Q: What does GGA-PBEsol give for the GaAl₅N₆(101̄0) surface [P31m] (t_film = 4.7 Å)?
A: The EA is 3.51 eV.

Q: What does GGA-PBE give for the Ag₃KSe₂(110) surface [C2/m] (t_film = 4.2 Å)?
A: The EA is 2.64 eV.